DFT results

stannite Cu₂CdSiTe₄ / HSE06+D3 / mean atomic volume: 26.8 A^3/atom
MgV2O5 (Cmcm) / r2SCAN+rVV10 / mean atomic volume: 12.5 A^3/atom
Hf₄N₃ (R3̄m, No. 166) / r2SCAN / mean atomic volume: 13.2 A^3/atom
Ca₂Zr₃O₈ (C2/m, No. 12) / r2SCAN / mean atomic volume: 14.3 A^3/atom